First-principles data

## RhCo3 in P-6m2
SevenNet-0 (machine-learned potential) results
cell volume per atom: 11.7 Å^3/atom

## Ba2FeTaO6 in P4/mmm
SevenNet-0 (machine-learned potential) results
remark: not the ground state
cell volume per atom: 13.9 Å^3/atom

## trigonal Ge2Sc2Te5 in P-3m1, P-3m1 order with 29% unlike pairs
rev-vdW-DF2 results
cell volume per atom: 28.5 Å^3/atom

## Ta3W2Pt5 in P4/mmm
PET-OMAD-S (machine-learned potential) results
cell volume per atom: 15.5 Å^3/atom